LAK on r2SCAN geometries predicts that an In atom (bonded to 5 O; 3.57 Å from the defect) at an O vacancy holding one H (charge -1; as H on metal; the missing O was bonded to 2 In and 1 Zn; nearest metals In at 2.0 Å, In at 2.1 Å, Zn at 2.7 Å, Zn at 3.5 Å and In at 3.6 Å) in low-density a-InGaZnO₄ model with ρ = 5.53 g·cm⁻³ (remark: such values missed their lab check, which had only other elements; a learned potential made the glass; it may ionize in a larger cell; metals trap two of the electrons, and in HSE06 such forms are almost never as stable as charge +1; the sign means little, as η is near 1) has a quadrupole coupling C_Q of ¹¹⁵In of 375 MHz.